DFT results

Crystal; Symmetry; Case; Functional; Remark; Result
Cd4SSeTe2; Amm2; -; PBEsol+D3; -; calculated E_g 0.3 eV
LaB4C4; P-6m2, No. 187; +2.4% equibiaxial strain in (0001); r2SCAN; -; "electronic DOS in a window of about ±0.2 eV centered on the Fermi energy 0.432 states/eV per atom; E_strain 23.88 meV per atom; average in-plane stress (tensile positive) 11.69 GPa"
EuAuBi; P63/mmc, No. 194; in the EuCuBi lattice; r2SCAN; -; largest local magnetic moment (spin contribution) 6.550 μ_B
Sc4TaNbCo6; I4/mmm, No. 139; -; PBEsol; -; magnetization M 0.3 Bohr magnetons per atom
NbCu2; P6/mmm, No. 191; -; HSE06; -; V/N 14 Å³ per atom
MnFe3PtNi; Pmm2, No. 25; -; PBEsol; doubtful; "polycrystalline shear modulus in the Voigt-Reuss-Hill approximation 111.9 GPa; Hill Young's modulus E_H 283.0 GPa; ν (Hill average) 0.265; speed of sound (longitudinal, polycrystalline) 5.564 km/s; v_t (polycrystal) 3.146 km/s; Debye temperature derived from elastic moduli 459.4 K"
Sr2ScO3F; P4/nmm, No. 129; -; HSE06; -; V/N 15 Å³ per atom
NiTa2O6; Cmmm, No. 65; -; HSE06; "not the ground state; doubtful: it includes the strain energy of another functional's geometry"; energy relative to the ordered P42/mnm structure 53.91 meV per atom